1. Al5N2As2Sb in R3m: r2SCAN meta-GGA density 3.924 g/cm3, mean distance to the closest neighbouring atom 2.148 Å, unit cell dimension a 3.689 Å, cell length c 46.81 Å, avg. NN distance at the N site (4 neighbors) 2.105 Å
2. TaNbSi in Fmmm: r²SCAN+SOC density of states within about 0.2 eV of the Fermi energy 0.515 states/eV per atom
3. ScTiAl<sub>4</sub> in F-43m, with the lattice vectors of ScHfAl<sub>4</sub>: PBEsol+DMFT largest persistent d-electron local moment in the paramagnet 0.285 Bohr magnetons, largest instantaneous d-shell moment m<sub>inst</sub> 1.685 Bohr magnetons, m*/m<sub>band</sub> 1.187
4. PbCdSnTe<sub>3</sub> in Imm2: GGA-PBEsol (remark: without LO-TO splitting) highest optical phonon frequency at Γ 117 1/cm
5. Ti2AlN in P63/mmc: r2SCAN meta-GGA formation enthalpy -1.30 eV atom⁻¹
6. LiScC in F-43m: r2SCAN meta-GGA unit cell dimension a 5.318 Å, density 2.822 g/cm3, mean distance to the closest neighbouring atom 2.303 Å, smallest first-neighbour distance of lithium 2.303 Å, first-shell Li bond distance (max.) 2.303 Å
7. Ba<sub>4</sub>MgTe<sub>5</sub> in R-3m: r²SCAN+D3(BJ) formation enthalpy -1.85 eV atom⁻¹
8. NaAg<sub>4</sub>Br<sub>5</sub> in I4/mmm, -1.6% equibiaxial strain in (001): MACE-MPA-0 (machine-learned potential) volume 25.1 Å3/atom
9. ordered GaP<sub>0.8</sub>As<sub>0.2</sub> in I-4: GFN1-xTB (tight binding) elastic tensor component C<sub>44</sub> 46.78 GPa, VRH Poisson's ratio 0.266, Vickers hardness (empirical model) 5.574 GPa, speed of sound (longitudinal, polycrystalline) 5.388 km s⁻¹, transverse wave speed c<sub>T</sub> in a polycrystalline solid 3.040 km s⁻¹, elastic Debye temperature θ<sub>D</sub> 355.3 K
10. ordered AlSb<sub>0.75</sub>As<sub>0.25</sub> in R-3m, at 6 GPa: HSEsol calculated VBM–CBM gap 0.00 eV
11. Be<sub>3</sub>MgTe<sub>4</sub> in P-43m: WC lowest Γ-point phonon frequency excluding acoustic modes (imaginary reported as negative) 74.05 1/cm
12. In<sub>3</sub>GaAl<sub>2</sub>N<sub>6</sub> in P3m1, +1.2% equibiaxial strain in (0001): PET-OMAD-S (machine-learned potential) (remark: without LO-TO splitting) highest optical phonon frequency at Γ 756 1/cm